crystal & space group & case & theory & remark & result & measured \\
\hline
Fe3As & P63/mmc & - & r²SCAN & - & net magnetic moment 2.04 μB/atom & - \\
sodium gallate (NaGaO$_{2}$) & #227 & - & r2SCAN+rVV10 & - & formation energy -2.06 eV/atom & - \\
Cr$_{4}$Mn$_{4}$Mo$_{4}$Si$_{23}$ & #5 & (0 0 1) slab, non-spin-polarized & r²SCAN & - & surface energy 1.99 J/m2 & - \\
InLi$_{3}$N$_{2}$ & #206 & ion: Li, by: vacancy, directions: 3 & a search for hops corrected in HSE06 (with a learned potential, which alone relaxed some or all structures) & - & migration barrier for Li by vacancies in all three directions, by HSE06 0.10 eV & - \\
B$_{2}$LaRu$_{2}$ & #70 & (1 0 0) slab & r2SCAN+rVV10 & - & work function 3.43 eV & - \\
C$_{4}$GaV$_{8}$ & #12 & (1 0 0) slab & r2SCAN+rVV10 & - & surface energy 2.99 J/m2 & - \\
SnGeO4 & Cmmm & - & r²SCAN & - & shear modulus 118 GPa; Young's modulus 302 GPa & - \\
Ga$_{20}$O$_{40}$Sn$_{4}$Te & #12 & - & r2SCANh & - & net magnetic moment 0.00 μB/atom & - \\
AgNaO$_{4}$Sc$_{2}$ & #164 & - & r2SCAN+rVV10 & - & volume 12.5 Å³/atom & - \\
Ru$_{4}$Sc$_{3}$W & #166 & (01-18) slab & r²SCAN & - & work function 4.18 eV & - \\
tellurium dioxide (TeO$_{2}$) & #154 & - & r2SCAN+rVV10 & - & shear modulus 25 GPa; Young's modulus 61 GPa & TeO2 (P41212): Young's modulus 45 GPa; TeO2 (tetragonal, P41212): shear modulus 20.15 GPa (298 K, Hill average from single-crystal constants, ultrasonic pulse) \\
Cu$_{2}$Ni$_{3}$Sc & #186 & (10-11) slab, non-spin-polarized & r²SCAN & - & surface energy 2.00 J/m2 & - \\
SnS2 & Imma & - & r2SCAN+rVV10 & - & bulk modulus 57 GPa & SnS2 (P-3m1): bulk modulus 27.9 GPa \\
C$_{5}$GeSi$_{4}$ & #82 & - & r2SCAN+rVV10 & - & formation energy -0.19 eV/atom & - \\
O$_{8}$Rb$_{3}$W$_{2}$ & #13 & - & r²SCAN & the magnetic order is undecided & largest atomic moment 0.42 μB; magnetisation 0.05 T; lead of parallel spins over the best other order 0.0 meV per magnetic atom & - \\
Hf$_{17}$Te$_{18}$ & #99 & - & r2SCAN+D3 & - & net magnetic moment 0.00 μB/atom & - \\
Bi$_{8}$Pd$_{3}$Rh & #148 & (10-11) slab, slab: large & r²SCAN & - & adsorption energy of H by r2SCAN -0.01 eV; adsorption energy of CO by r2SCAN -1.12 eV; adsorption energy of H less that of CO by r2SCAN 1.11 eV & - \\
KNO$_{2}$Zr$_{2}$ & #186 & - & r²SCAN & - & formation energy -2.47 eV/atom & - \\
HfPtSn & #216 & (3 3 1) slab & r²SCAN & may be polar & surface energy 2.00 J/m2 & - \\
lithium perrhenate (LiReO$_{4}$) & #2 & - & r²SCAN & - & mean surface energy of the equilibrium shape 0.13 J/m²; share of the equilibrium shape on its main form of face 36 %; flatness of the equilibrium shape 1.13; elongation of the equilibrium shape 1.71; sphericity of the equilibrium shape 0.81; formation energy of a 5 nm particle -1.971 eV per atom & - \\
AlLiMg & #70 & - & r²SCAN & - & net magnetic moment 0.00 μB/atom & - \\
LaPdSe & #194 & (10-11) slab & GGA-PBEsol & - & surface energy 0.77 J/m2 & - \\
Ta3Cr3N & Fd-3m & - & r²SCAN & - & shear modulus 141 GPa; Young's modulus 358 GPa & - \\
Cs2ZnBe2Te4 & Ibam & - & HSE & - & calculated least direct gap 2.80 eV & - \\